Formula	Space group	Functional	Remark	Magnetic moment [μB per atom]
NiSnAs	Pmn2_1, orthorhombic	r2SCAN meta-GGA	-	0.00
Ni2CuB	Cmcm	r2SCAN meta-GGA	-	0.00
barium thorium oxide	Pnma, orthorhombic	r2SCAN meta-GGA	-	0.00
NiAl(BO3)(CO3)	R-3	r2SCAN meta-GGA	the magnetic order is undecided	0.00
potassium tricyanomethide	P-1, triclinic	r2SCAN meta-GGA	-	0.00
Na3ZrF6	C2/m, monoclinic	r2SCAN meta-GGA	-	0.00
AcTh2P2	I4/mmm	r2SCAN meta-GGA	-	0.00
Sc2CrIr5B2	P4/mbm, tetragonal	DFT (PBE)	-	0.00
Lu2TaO4(AsO4)	P2/c	r2SCAN meta-GGA	-	0.00
KBeP	C2/m, monoclinic	r2SCAN+rVV10	-	0.00
CrTiBr6	P4_2/m, tetragonal	r2SCAN+U+rVV10	the magnetic order is undecided	0.25
Ba3Ni2FeO8	P21/m	r2SCAN+U	the magnetic order is undecided	0.14
SnGeO2	Pmma, orthorhombic	r2SCAN+rVV10	-	0.00
Na2PtGe	Cmcm, orthorhombic	r2SCAN meta-GGA	-	0.00
Hf9Os4Si	P6_3/mmc, hexagonal	r2SCAN meta-GGA	-	0.00
CsNaAuP	Cmcm, orthorhombic	DFT (PBE)	-	0.00
AgNbSe2	P6_3mc, hexagonal	r2SCAN+rVV10	-	0.00
InHf2O5F	Imm2, orthorhombic	HSE06 hybrid DFT	-	0.00
LaCdAsO	P4/nmm, tetragonal	r2SCAN+rVV10	-	0.00
Ni5V2O8F4	P-1, triclinic	r2SCAN meta-GGA	-	0.00
CoO(OH)	Pna21	r2SCAN+rVV10	-	0.00
potassium calcium triiodide	Cmcm, orthorhombic	r2SCAN meta-GGA	-	0.00
Mn2Se2S	P-1	r2SCAN meta-GGA	-	1.60
SrCaNCl	Imma, orthorhombic	r2SCAN+rVV10	-	0.00